Calculated properties

dissociation of Si(CH$_3$)$_3$(OC(CH$_3$)(CHC(CH$_3$)(O)))* into acac* and Si(CH$_3$)$_3$* on the Ni(111) surface, acac: acetylacetonate / harmonic transition-state theory on RPBE//rev-vdW-DF2 / log10(k$_{rev}$/s⁻¹) at 300 °C, per site at unit coverages 1.1 / log10 of the fraction of gas-phase collisions with the surface that lead to reaction at 300 °C -27.1
IrH(PF$_3$)$_4$* → Ir(PF$_3$)$_4$* + H* on Ir(111) precovered with 5.0 O/nm², surface cell area 1.61 nm² / harmonic transition-state theory on optB88-vdW//rev-vdW-DF2 (remark: the same calculation in rev-vdW-DF2 missed its lab check on clean surfaces' barriers; a pose with a barely broken bond is lower; an adsorbed state may be short-lived; the saddle is mainly another motion than the bond's breaking) / log10(k$_{rev}$/s⁻¹) at 300 °C, per site at unit coverages 13.1
the reaction Pt(CH3)2(Cp)* → Pt(CH3)(Cp)* + CH3* on Si-terminated PtSi(011) (axes b < a < c) / harmonic transition-state theory on rev-vdW-DF2 (remark: this method missed its lab check on barriers; the surface itself rearranges) / log10(k$_{rev}$/s⁻¹) at 300 °C, per site at unit coverages -1.8
surface step SiI$_3$OC(CH$_3$)(CHC(CH$_3$)(O))* → acac* + SiI$_3$* on the Co/Si-terminated CoSi$_2$(110) surface, acac: acetylacetonate / harmonic transition-state theory on rev-vdW-DF2 (remark: this method missed its lab check on barriers; a lower path, on which other bonds change too, may exist) / log10(k$_{rev}$/s⁻¹) at 300 °C, per site at unit coverages -1.6 / log10 of the fraction of gas-phase collisions with the surface that lead to reaction at 300 °C 0.0
surface reaction SiHCl$_3$* → SiHCl$_2$* + Cl* on silicon-terminated tetragonal WSi$_2$(112) precovered with 4.8 CH$_3$/nm², surface cell area 1.24 nm² / harmonic transition-state theory on r2SCAN+rVV10//rev-vdW-DF2 (remark: the same calculation in rev-vdW-DF2 missed its lab check on clean surfaces' barriers; the surface itself rearranges; the layer rearranges into a higher form than its reference, and a lower one may exist; the barrier may be too high, as the path starts above the reactants' lowest state) / log10(k$_{rev}$/s⁻¹) at 300 °C, per site at unit coverages -0.8
SiHBr$_2$* → SiBr$_2$* + H* on the Sc/Si-terminated ScSi(010) surface (lattice constants c < a < b) / harmonic transition-state theory on RPBE//rev-vdW-DF2 (remark: only an estimate, as no saddle converged) / log10(k$_{rev}$/s⁻¹) at 300 °C, per site at unit coverages 8.6
reaction Ti(NH3)CpCl2* → Ti(NH3)CpCl* + Cl* on N/Ti-terminated TiN(100) / harmonic transition-state theory on optB88-vdW//rev-vdW-DF2 (remark: the same calculation in rev-vdW-DF2 missed its lab check on barriers; a lower minimum than the products' lies just after the saddle) / log10(k$_{rev}$/s⁻¹) at 300 °C, per site at unit coverages 9.8
the reaction Hf(NH2)Cp2Cl* → Hf(NH2)Cp2* + Cl* on Hf/N-terminated HfN(100) / harmonic transition-state theory on optB88-vdW//rev-vdW-DF2 (remark: the same calculation in rev-vdW-DF2 missed its lab check on barriers; a lower minimum than the products' lies just after the saddle) / log10(k$_{rev}$/s⁻¹) at 300 °C, per site at unit coverages 9.5